Calculated properties

Y2ScInN4 [Cmme]
functional: r²SCAN
formation energy per atom: -1.50 eV per atom